Calculations on ordered InSe₀.₇₅S₀.₂₅ [P2/m] with vdW-DF2 (remark: doubtful: it includes the strain energy of another functional's geometry) yield a formation enthalpy of -0.47 eV atom⁻¹.
Calculations on rubidium copper trichloride(100) [I4/mmm] (6.8-Å-thick slab) with HISS yield an ionization potential (IP) of 7.24 eV.
With WC, we obtain for W substituting for Re in LiBa2ReN4 [P21/m] (12.5% W) a total magnetic moment per cell of 0.999 μ_B and a highest spin moment of any atom of 0.531 μ_B.
With MS1, we obtain for a gold-on-tantalum substitution in trirutile VTa₂O₆ (1/8 substitution) (remark: not the ground state) a theoretical largest energy gap near the Fermi level of 0.292 eV and a theoretical ε(lowest unoccupied) − ε(highest occupied) of 0.292 eV.
With LDA, we obtain for the (100) surface plane of cesium tetrafluoroantimonate(III) [C2] (11.3-Å-thick slab) a surface energy per unit area of 0.21 J m⁻².
Calculations on a neutral hydrogen interstitial in Ta₂ZrMgO₈ [P2] (24 atoms per supercell) with AM05 yield a theoretical largest energy gap near the Fermi level of 3.990 eV and a theoretical ε(lowest unoccupied) − ε(highest occupied) of 0.000 eV.
With AM05, we obtain for Au substituting for Zn in Y4Ag3Zn [P4/mmm] (1 in 4) a N(E) within ~0.4 eV of EF of 0.881 states/eV per atom.
With PET-OMat-S (machine-learned potential), we obtain for a zirconium-on-vanadium substitution (next to 1 Rh and 13 V) in RhV₇ [I4/mmm] (1/28 substitution) a ΔE_sub of 1.29 eV.
With HSE06+D3, we obtain for a neutral fluorine vacancy in POF [P2₁] (36 atoms per supercell) a theoretical largest energy gap near the Fermi level of 2.854 eV, a theoretical ε(lowest unoccupied) − ε(highest occupied) of 2.854 eV, a total magnetic moment per cell of 1 μ_B and a highest spin moment of any atom of 0.374 μ_B.
Calculations on Ni substituting for Ti (14-fold site) in Ti [P6/mmm] (1 in 36) with r²SCAN yield a ΔE_sub of 0.57 eV.
Calculations on a tantalum-on-niobium substitution in Al₄RuNbTi₂ [Pmmm] (1/4 substitution) with SOGGA yield a N(E) within ~0.4 eV of EF of 0.648 states/eV per atom.
Calculations on the (001) surface of CoNiSi [Pnma] (14.0 Å film) with HISS yield a theoretical bandgap energy of 0.00 eV.
Calculations on a neutral selenium interstitial in AgYSeTe [Cmm2] (32 atoms per supercell) with r²SCAN yield a maximum atomic displacement in the host lattice of 1.534 Å.
With r²SCAN, we obtain for a neutral cadmium vacancy (next to 3 S and 1 Se) in ZnCd₅S₄Se₂ [Pmm2] (24-atom supercell, referenced to the pure elements) a defect formation enthalpy ΔHf of 4.32 eV.
With PBEsol, we obtain for CuBa₂O₃ [Immm] (remark: doubtful: a missing or small moment may come from starting with too little spin, or none) a N(E) within ~0.4 eV of EF of 0.124 states/eV per atom.
With PBEsol, we obtain for a chlorine-on-tellurium substitution in a sheet of Si₂Te (1/8 substitution) (remark: doubtful) an electron work function of 4.09 eV.
Calculations on TiCsSeS₂(100) [P1̄] (5.4-Å-thick slab) with HSEsol+SOC yield a theoretical Eg (direct) of 2.175 eV.
With PBEsol, we obtain for La₃Si₂CO₉F₃ [Amm2] (remark: doubtful) a directional harmonic mean hole mass ⟨1/mh*⟩⁻¹ of 7.762 m_0.
Calculations on Sb₈Te₃ [C2/m] with rev-vdW-DF2 yield an average volume per atom of 31.8 Å^3/atom.
Calculations on Ra2Na3AgSi2S8 [P2] with HSE12s yield a reflectance at 589 nm of 14.65 %, a 589 nm refractive index of 2.240, an optical extinction coefficient at a wavelength of 589 nm of 0.000, a 193 nm refractive index of 2.697 and an optical extinction coefficient at a wavelength of 193 nm of 1.539.
With r²SCAN, we obtain for the (100) surface of Ni8SnAs2 [P-1] (8.2 Å film) a surface energy per unit area of 1.40 J m⁻².
With PBEsol, we obtain for a neutral strontium vacancy in SnSrNa₂I₆ [R3] (40 atoms per supercell) a total magnetic moment per cell of 1.99 μ_B and a highest spin moment of any atom of 0.143 μ_B.
With TM, we obtain for the (001) surface of Ag3In [Pmmn] (15.3 Å film) a N(E) within ~0.2 eV of EF of 0.275 states/eV per atom.
With HSE06, we obtain for ZnMgSSe(101̄0) [P6₃mc] (10.4-Å-thick slab) an electron affinity of 3.40 eV.